Simulation summary

Compound & Space group & Case & Theory & Surface energy [J m-2] \\
\hline
(110)-oriented tetragonal Y4NbN5 surface & I4, #79 & 10.6 Å film & r²SCAN & 1.8 \\
(100)-oriented orthorhombic Hg3Zn2Te5 surface & Imm2, #44 & 8.9 Å film & r²SCAN+D3(BJ) & 0.3 \\